Q: What does LDA give for Ta₂S₅ (space group No. 15)?
A: The calculated E_gap is 0.34 eV.